Simulation summary

Ag at the coincidence interface of Mo(110) with bcc Ta(110) (one solute atom per 0.63 nm², matched at 9:8 surface cells, rotated by 19.5°, Ta strained by 1.1% and 1.1%) was studied in r²SCAN (remark: this method missed its lab check; an idealized interface, with no sites tried inside the Ta; an atom of the conductor has entered the other material), where its Rice-Wang ΔW_sep per solute, solute retained on the cleaved Mo surface (< 0 embrittling) equals -2.39 eV and its change in work of separation per area for cleavage that leaves the solute on molybdenum equals -0.61 J m⁻².
Within GGA-PBEsol, O interstitial at the Σ3 (111)[1-10] symmetric tilt grain boundary in CsCl-type IrAl (solute concentration at the boundary of 1 atom/0.62 nm²) (remark: not checked against measurements; the fracture surfaces are metastable) is found to have a Rice-Wang embrittlement energy per solute atom, signed negative for embrittlers and positive for cohesion enhancers, solute not redistributed after cleavage of -0.84 eV.
H at the Σ7 symmetric tilt grain boundary of bcc W with boundary plane (321) and tilt axis [-111] (solute concentration at the boundary of 1 atom/0.94 nm²) was studied in r²SCAN (remark: only its sign was checked against measurements), where its free-surface minus interface segregation energy per solute atom (Rice-Wang, negative = embrittling), with the most stable site on either fracture surface equals -0.98 eV and its solute-induced change in work of separation, with the solute at its most stable site on either fracture surface equals -0.17 J m⁻².
Within GGA-PBEsol, Cr at the Σ5 (001) twist grain boundary in fcc Rh (one solute atom per 0.72 nm²) (remark: only its sign in r2SCAN was checked against measurements) is found to have a free-surface minus interface segregation energy per solute atom (Rice-Wang, negative = embrittling), with the most stable site on either fracture surface of -0.14 eV.
Within r²SCAN, Y at the Σ19 (116)[1-10] symmetric tilt grain boundary in bcc Mo (one solute atom per 0.61 nm²) (remark: only its sign was checked against measurements) is found to have a free-surface minus interface segregation energy per solute atom (Rice-Wang, negative = embrittling), with the most stable site on either fracture surface of -0.92 eV and a solute-induced change in work of separation, with the solute at its most stable site on either fracture surface of -0.24 J m⁻².
Co substituting for Al at the Σ5 (210)[001] symmetric tilt grain boundary in CsCl-type NiAl (one solute atom per 0.73 nm²) was studied in RPBE (remark: not checked against measurements), where its free-surface minus interface segregation energy per solute atom (Rice-Wang, negative = embrittling), with the most stable site on either fracture surface equals 0.27 eV.
Within RPBE, Ni at the Mo(110)/N-terminated wurtzite AlN(000-1) coincidence interface (Γ = 1/0.84 atoms/nm², 6:5 interface supercell, twisted by 19.5°, AlN lattice strained 1.4% and -0.6%) (remark: the same calculation in r2SCAN missed its lab check; an idealized interface, with no sites tried inside the AlN) is found to have a Rice-Wang ΔW_sep per solute, solute retained on the cleaved Mo surface (< 0 embrittling) of 0.16 eV.
Nb at the (11-21)[1-100] symmetric tilt grain boundary in hcp Ru (one solute atom per 0.84 nm²) was studied in GGA-PBEsol (remark: only its sign in r2SCAN was checked against measurements), where its Rice-Wang embrittlement energy per solute atom, signed negative for embrittlers and positive for cohesion enhancers, solute not redistributed after cleavage equals -0.29 eV.
Within DD-PBE0, silicon replacing Hf at the (-111) twin boundary in monoclinic HfO2 (charge number 0, interfacial solute concentration of one atom per 1.32 nm^2) (remark: not checked against measurements) is found to have a Rice-Wang embrittlement energy per solute atom, signed negative for embrittlers and positive for cohesion enhancers, solute not redistributed after cleavage of 2.54 eV.
substitutional Mn on the Sc site at the Al3Sc(111)/Ti(0001) coincidence interface (one solute atom per 0.87 nm², with Ti strained -1.6% and -1.6% to fit a 1:4 surface-cell match at 0° rotation) was studied in r²SCAN (remark: this method missed its lab check; an idealized interface, with no sites tried inside the Ti; the conductor would break within itself first), where its solute-induced change in the work of separation per solute atom in the Rice-Wang model, solute on the Al3Sc side after fracture (negative = embrittling) equals 0.37 eV and its change in work of separation per unit area, solute on the Al3Sc fracture surface equals 0.07 J m⁻².
Sn substituting for Ti at the (131) twin boundary in C54 TiSi2 (one solute atom per 0.73 nm², with a the shortest axis and c the longest) was studied in GGA-PBEsol (remark: not checked against measurements; may depend strongly on the coverage), where its free-surface minus interface segregation energy per solute atom (Rice-Wang, negative = embrittling), with the most stable site on either fracture surface equals -2.97 eV.
Within r²SCAN, an Ru atom replacing Si at the coincident-lattice interface between tetragonal WSi2(110) and the Si-terminated (111) face of 3C-SiC (Γ = 1/0.71 atoms/nm², 4:9 interface supercell, twisted by 0.2°, SiC lattice strained -1.7% and -2.5%) (remark: this method missed its lab check; an idealized interface, with no sites tried inside the SiC) is found to have a solute-induced change in the work of separation per solute atom in the Rice-Wang model, solute on the WSi2 side after fracture (negative = embrittling) of -0.24 eV and a change in work of separation per unit area, solute on the WSi2 fracture surface of -0.05 J m⁻².